Computed values

BaO6SrZr2 (Imm2) | SevenNet-l3i5 (machine-learned potential) | formation energy from the elements: -3.23 eV atom⁻¹
silicon(IV) sulfide (P2_1/c), isolated sheet, 3-layer | PBE+D3(BJ) | conduction band minimum below the vacuum level: 3.35 eV
As2GaIn, (100)-oriented film, approximately 12 Å in thickness, {11-20}-oriented with respect to the parent hexagonal axes | HSE06 | valence band maximum below the vacuum level: 5.37 eV
Cd4S3Se (P-43m) | PBE | cell length a: 6.002 Å
antifluorite dilithium sulfide | r²SCAN | maximum zone-centre vibrational frequency of the computational cell: 512.1 cm^-1
CaGaGe (P6_3/mmc), V_Ge^{0} defect, periodic cell with 36 atoms | PBEsol | average outward displacement of the defect's nearest neighbors: -0.317 Å | maximum change in position of a host atom: 0.401 Å
indium monoarsenide, (110)-oriented film, thickness of about 9 Å, with substitution of the outermost As by Sb | PBE+D3(BJ) | conduction band minimum below the vacuum level: 3.74 eV
willemite-II trisilicon tetranitride (I-43d), O_N defect, 1 of 16 replaced | PBE | cell length a: 6.529 Å | average bond length at the dopant site (3 nearest neighbors): 1.841 Å | volumetric strain based on volume per atom: 0.979 %
Sb2Se3 (Pnma), sheet, 1 layer | HSE06+D3(BJ) | calculated minimum direct energy gap: 1.386 eV [observed: bulk Sb2Se3 (orthorhombic, Pnma): smallest direct gap = 1.17 eV (298 K)]
GeO8Si3 (Cmmm), Ge_Si^{0} defect (site 2 of 2), 24-atom simulation cell, with respect to the elemental phases | PBEsol | E_f: 3.38 eV
InN3ScY (Imm2), (010) slab, d_slab = 4.7 Å | r²SCAN | conduction band minimum below the vacuum level: 2.14 eV
Re2S4SeTe3W2 (Pm) | PBE+D3(BJ) | density: 9.187 g/cm3 | mean nearest-neighbour (NN) spacing: 2.480 Å | cell length a: 5.630 Å | b-axis length: 3.296 Å | c: 12.97 Å | lattice parameter β (conventional cell): 92.76 deg
CrTaO4 (Pmn21), (100) surface, 6.1 Å film | PBEsol | mean nearest-neighbour (NN) spacing: 1.820 Å | geometric slab thickness excluding atomic radii: 6.170 Å | minimum atomic pair distance r_min: 1.734 Å
tetragonal ZrOS (P4/nmm), (100) surface, 19.9 Å film | PET-OMat-S (machine-learned potential) | γ_surf: 0.75 J m⁻²
diiron trioxide (R-3c), (10-11) slab, d_slab = 7.8 Å | PBEsol | γ_surf: 1.65 J m⁻² [observed: Fe2O3 (haematite, R-3c): mean surface energy = 1.357 J/m² (surface free energy in vacuo)]
GeSi (Pmma), V_Ge^{0} defect, periodic cell with 32 atoms | PBEsol | average outward displacement of the defect's nearest neighbors: -0.355 Å | maximum change in position of a host atom: 0.474 Å